First-principles data

Compound, System, Theory, Remark, Result
bare Ta(110), "surface Ta atom (bonded to 10 Ta, and to Cl of the adsorbate; level with the adsorbate-free surface's top heavy atom; one of 4 alike) beside intact adsorbed MoCl5, coverage 0.81 per nm²", RPBE ΔSCF on r2SCAN+rVV10 geometries, "its lab check passed, but had no case like this; at best metastable, as a reacted form is lower", Ta 4f7/2 core-level binding energy relative to EF (calibrated against one experimental peak) 22.00 eV; Ta 4f7/2 binding energy shift relative to the substrate peak 0.43 eV
distorted cubic TaN(100) without adsorbates, "surface Ta atom (bonded to 5 N, and to N of the adsorbate; 0.6 Å below the adsorbate-free surface's top heavy atom) beside intact adsorbed pyrrole, coverage 0.65 per nm²", r2SCAN ΔSCF on r2SCAN+rVV10 geometries, "its lab check passed, but had no case like this; the thin slab distorts; the surface is metastable, as it has a lower form; the slab is probably too thin, so it may be 0.4 eV off; its calibration, in a metal, may not carry over", Ta 4f7/2 core-level binding energy relative to EF (calibrated against one experimental peak) 23.88 eV